MoCl4 adsorbed on Mo(110) with an Zn precoverage of 14.3 nm⁻², cell cross-section 1.12 nm^2 / RPBE//rev-vdW-DF2 (remark: the same calculation in rev-vdW-DF2 missed its lab check on clean surfaces; an adsorbed state may be short-lived; it may split as it lands) / shift in adsorption energy vs. the clean surface (positive if weaker): 3.01 eV